Q: What does DFT (PBEsol) give for monoclinic InGaAlN₃(001) [P2₁, No. 4] (4.9 Å slab)?
A: The ionisation energy is 5.9 eV.

Q: What does DFT (LDA) give for the (001) surface of SnSiGe2 [C2/m] (14.2 Å film, hydrogen-capped)?
A: The ionisation energy is 4.6 eV.

Q: What does DFT (LDA) give for a freestanding sheet of Sb₂SeTe₂ (at an in-plane biaxial strain of +1.2%)?
A: The ionisation energy is 5.2 eV.

Q: What does DFT (r2SCAN) give for a freestanding sheet of dibasic lead sulfate (Pb₃SO₆) [P2₁/m, No. 11] (1 ML)?
A: The ionisation energy is 6.2 eV.

Q: What does SCAN give for the (0001) surface of hexagonal Na3Sb [P63/mmc] (19.1 Å film)?
A: The ionisation energy is 2.9 eV.
Experiment gives Na3Sb (P63/mmc) an ionisation energy of 3.1 eV (film, effective photoemission threshold of photocathode).

Q: What does HSE06@PBE give for a freestanding sheet of monoclinic ordered MoTe₁.₅S₀.₅ [Cm, No. 8] (2 monolayers) (remark: doubtful)?
A: The ionisation energy is 5.3 eV.

Task: estimate the LAK result for a freestanding sheet of InSb₃Se₃TeS₂ (remark: doubtful).
Answer: ionisation energy 5.4 eV

Task: estimate the WC result for orthorhombic K₂Au₂GeSe₄(010) [Fddd, No. 70] (14.0 Å slab).
Answer: ionisation energy 5.0 eV

Q: What does DFT (PBEsol) give for trigonal MgZn₂O₃(11-20) [P3m1, No. 156] (9.7 Å slab)?
A: The ionisation energy is 5.7 eV.

Task: estimate the DFT (PBE) result for orthorhombic ordered Ge₀.₅Si₀.₅O₂(110) [C222₁, No. 20] (5.0 Å slab).
Answer: ionisation energy 8.6 eV

Task: estimate the DFT (PBEsol) result for the (11-20) surface of ScCuS2 [P3m1] (3.7 Å film).
Answer: ionisation energy 5.3 eV

Q: What does r2SCAN+rVV10 give for a freestanding sheet of trigonal ordered SnSe₀.₅S₁.₅ [P-3m1, No. 164] (2 monolayers)?
A: The ionisation energy is 6.8 eV.